PBE predicts that rhombohedral TiHfPb$_{2}$O$_{6}$ (R3m) (remark: doubtful) has a mean distance from Pb to its 3 nearest neighbours of 2.512 Å.
PBE predicts that monoclinic PbBaSO$_{5}$ (Cm) has a mean distance from Pb to its 3 nearest neighbours of 2.334 Å.